Calculated properties

[r2SCAN meta-GGA] interstitial Ru in amorphous Ta2O5, charge -1, mean over cells' lowest sites (remark: a learned potential made the glass; charge or spin leaves the guest in some cells): q_Bader(Ru) = 0.37 e, total spin magnetic moment = 1 μ_B
[r2SCAN meta-GGA] zirconium carbide (ZrC) (#225), ruthenium diffusion via vacancies, on Zr's site, paired with a vacancy of Zr: ruthenium Bader net charge in the minimum-energy state = 0.52 e, magnetic moment of the ruthenium atom in the minimum-energy configuration = 0.0 μ_B, relaxation volume Ω_rel of the lowest-energy state = -3.8 Å3, closest Ru-C contact in the lowest-energy structure = 1.92 Å
[r2SCAN meta-GGA] interstitial Ru in amorphous Al2SiO5, charge +1, mean over cells' lowest sites (remark: a learned potential made the glass): q_Bader(Ru) = 0.73 e, total spin magnetic moment = 3 μ_B
[r²SCAN on r²SCAN+rVV10 geometries] (0001) face of ruthenium with 25% of its hcp hollows filled by oxygen in a 2×2 superstructure, Ru atom (bonded to 7 C, and to 3 Ru of the surface) of intact adsorbed tricarbonyl(2,3-dimethylbutadiene)ruthenium, coverage 0.99 per nm² (remark: at best metastable, as a reacted form is lower): ground-state QTAIM charge of Ru = 0.71 e, atoms-in-molecules (AIM) charge on Ru with the core vacancy present and its charge counted = 0.30 e, change in adsorbate Bader electron population from the ground state to the core-hole state (overestimates electron transfer) = 0.95